N12 predicts that monoclinic Na2CN2(010) surface in C2/m (14.8 Å film) has an electron affinity χ of 1.44 eV.